We ran PBEsol ΔSCF on r²SCAN+rVV10 geometries on a surface Al atom (bonded to 5 O, and to Cl of the adsorbate; 2.0 Å below the adsorbate-free surface's top heavy atom) beside the adsorbed product of the step O-H* + HfCl4 → O-HfCl3* + HCl on amorphous Al2O3 with 7.2 OH per nm² (coverage 0.90 per nm²) (remark: its lab check passed, but had no case like this; one small patch, and a learned potential made the glass; the surface is metastable, as it has a lower form; its calibration, in a metal, may not carry over; the product may have lower forms) and found that its core-level Al 2p3/2 binding energy (from the vacuum level of the adsorbate-free surface, calibrated to one measured line) is 79.38 eV.